C$_2$HfN$_4$ (Pbcn) by DFT-r2SCAN -> formation energy -0.63 eV/atom